Calculated properties

crystal & case & method & remark & result \\
\hline
InGaZnO$_{4}$ with an amorphous structure & Ga atom (bonded to 4 O; 3.54 Å from the defect) at interstitial H (charge -1; as a hydroxyl; nearest metals Ga at 2.4 Å, Zn at 2.6 Å, In at 2.8 Å, Ga at 3.1 Å and Zn at 3.3 Å) & LAK on r2SCAN geometries & such values missed their lab check; a learned potential made the glass; metals trap two of the electrons, and in HSE06 such forms are almost never as stable as charge +1; includes a lasting rearrangement of the glass & quadrupole coupling C_Q of ⁷¹Ga 25.1 MHz \\
amorphous indium gallium zinc oxide with an atomic ratio of In:Ga:Zn = 3:1:1 & Ga atom (bonded to 5 O; 3.55 Å from the defect) at interstitial H (charge +1; as a hydroxyl; nearest metals In at 2.4 Å, In at 2.5 Å, In at 2.6 Å, Ga at 3.1 Å and In at 3.1 Å) & LAK on r2SCAN geometries & such values missed their lab check; a learned potential made the glass & quadrupole coupling C_Q of ⁷¹Ga 14.8 MHz \\
amorphous indium gallium zinc oxide with an atomic ratio of In:Ga:Zn = 2:2:1 & Ga atom (bonded to 4 O at 1.80 to 1.86 Å), pristine, quenched model 6 & r2SCAN with semicore states & such values missed their lab check; a learned potential made the glass & quadrupole coupling C_Q of ⁷¹Ga -17.9 MHz \\
amorphous In-Ga oxide (In:Ga = 2:1) & Ga atom (bonded to 4 O at 1.83 to 1.86 Å), defect-free, quenched sample 1 & DFT (r2SCAN) & such values missed their lab check; a learned potential made the glass & quadrupole coupling C_Q of ⁷¹Ga 25.9 MHz; field-gradient asymmetry η 0.08 \\
Ga$_{2}$O$_{3}$ with an amorphous structure & Ga atom (bonded to 4 O; 3.65 Å from the defect) at interstitial H (charge +1; as a hydroxyl; nearest metals Ga at 2.4 Å, Ga at 2.5 Å, Ga at 3.0 Å, Ga at 3.3 Å and Ga at 3.4 Å) & DFT (r2SCAN) & such values missed their lab check; a learned potential made the glass & quadrupole coupling C_Q of ⁷¹Ga 20.7 MHz; field-gradient asymmetry η 0.57 \\
amorphous In-Ga mixed oxide with a molar In-to-Ga ratio of 1:2 & Ga atom (bonded to 4 O at 1.84 to 1.88 Å), pristine, quenched model 1 & DFT (r2SCAN) & such values missed their lab check; a learned potential made the glass & quadrupole coupling C_Q of ⁷¹Ga -16.0 MHz; field-gradient asymmetry η 0.82 \\
amorphous In-Ga-Zn oxide (In:Ga:Zn = 1:3:2) & Ga atom (bonded to 4 O at 1.82 to 1.87 Å), defect-free, quenched sample 2 & DFT (r2SCAN) & such values missed their lab check; a learned potential made the glass & quadrupole coupling C_Q of ⁷¹Ga -6.7 MHz; field-gradient asymmetry η 0.85 \\
amorphous In-Ga-Zn oxide (In:Ga:Zn = 1:4:1) & Ga atom (bonded to 4 O at 1.83 to 1.89 Å) (the 3rd highest in coupling of 3 such), defect-free, quenched sample 2 & r2SCAN with semicore states & such values missed their lab check; a learned potential made the glass & quadrupole coupling C_Q of ⁷¹Ga -5.8 MHz \\
amorphous Ga-Zn oxide (Ga:Zn = 5:1) & Ga atom (bonded to 5 O; to 4 O without the defect; 2.41 Å from the defect) at interstitial H (charge -1; as a hydroxyl; nearest metals Ga at 2.3 Å, Ga at 2.4 Å, Ga at 2.4 Å, Ga at 2.9 Å and Ga at 3.0 Å) & DFT (r2SCAN) & such values missed their lab check; a learned potential made the glass; metals trap two of the electrons, and in HSE06 such forms are almost never as stable as charge +1 & quadrupole coupling C_Q of ⁷¹Ga 9.2 MHz; field-gradient asymmetry η 0.75 \\
amorphous In-Ga oxide (In:Ga = 1:1) & Ga atom (bonded to 4 O; 3.79 Å from the defect) at an O vacancy holding two H (charge +2; as one H on metal and a hydroxyl; the missing O was bonded to 1 In and 2 Ga; nearest metals Ga at 1.8 Å, Ga at 1.9 Å, In at 2.4 Å, Ga at 3.4 Å and In at 3.8 Å) & LAK on r2SCAN geometries & such values missed their lab check; a learned potential made the glass & quadrupole coupling C_Q of ⁷¹Ga 7.7 MHz \\
amorphous indium gallium zinc oxide with an atomic ratio of In:Ga:Zn = 4:1:1 & Ga atom (bonded to 5 O; 3.41 Å from the defect) at an O vacancy (charge 0; the missing O was bonded to 2 In and 2 Ga; nearest metals Ga at 1.5 Å, Ga at 1.7 Å, In at 2.3 Å, In at 2.4 Å and Ga at 3.4 Å) & HSE06 on r2SCAN geometries & such values missed their lab check; a learned potential made the glass; the structure isn't a minimum in HSE06 & quadrupole coupling C_Q of ⁷¹Ga 25.4 MHz \\
amorphous In-Ga mixed oxide with a molar In-to-Ga ratio of 1:5 & Ga atom (bonded to 4 O; 2.75 Å from the defect) at an O vacancy (charge +2; the missing O was bonded to 4 Ga; nearest metals Ga at 2.2 Å, Ga at 2.2 Å, Ga at 2.5 Å, Ga at 2.7 Å and Ga at 3.5 Å) & HSE06 on r2SCAN geometries & such values missed their lab check; a learned potential made the glass & quadrupole coupling C_Q of ⁷¹Ga 19.0 MHz \\
amorphous indium gallium zinc oxide with an atomic ratio of In:Ga:Zn = 1:3:6 & Ga atom (bonded to 4 O; 3.20 Å from the defect) at an O vacancy (charge 0; the missing O was bonded to 1 In, 2 Ga and 1 Zn; nearest metals Ga at 1.7 Å, Ga at 1.7 Å, Zn at 1.8 Å, In at 2.7 Å and Ga at 3.2 Å) & DFT (r2SCAN) & such values missed their lab check; a learned potential made the glass & quadrupole coupling C_Q of ⁷¹Ga 8.4 MHz; field-gradient asymmetry η 0.76 \\
amorphous In-Ga-Zn oxide (In:Ga:Zn = 2:1:1) & Ga atom (with a share of the trapped electrons; neighbours O at 1.84, 1.89 and 1.95 Å; nearest metal Zn at 2.37 Å; 2.61 Å from the defect) at an O vacancy holding one H (charge -1; as H on metal; the missing O was bonded to 3 In and 1 Ga; nearest metals In at 1.8 Å, In at 2.4 Å, Ga at 2.6 Å, In at 3.5 Å and In at 3.6 Å) & DFT (r2SCAN) & such values missed their lab check; a learned potential made the glass; it may ionize in a larger cell; metals trap two of the electrons, and in HSE06 such forms are almost never as stable as charge +1; includes a lasting rearrangement of the glass & quadrupole coupling C_Q of ⁷¹Ga -22.2 MHz; field-gradient asymmetry η 0.45 \\
amorphous Ga-Zn oxide (Ga:Zn = 1:1) & Ga atom (bonded to 4 O at 1.81 to 1.87 Å), defect-free, quenched sample 2 & r2SCAN with semicore states & such values missed their lab check; a learned potential made the glass & quadrupole coupling C_Q of ⁷¹Ga 24.5 MHz \\
amorphous Ga-Zn oxide (Ga:Zn = 2:1) & Ga atom (bonded to 4 O; 2.44 Å from the defect) at an O vacancy holding one H (charge -1; as H on metal; the missing O was bonded to 2 Ga and 2 Zn; nearest metals Ga at 1.1 Å, Ga at 1.7 Å, Zn at 2.5 Å, Ga at 3.2 Å and Zn at 3.4 Å) & HSE06 on r2SCAN geometries & such values missed their lab check; a learned potential made the glass; metals trap two of the electrons, and in HSE06 such forms are almost never as stable as charge +1; includes a lasting rearrangement of the glass & quadrupole coupling C_Q of ⁷¹Ga 22.0 MHz \\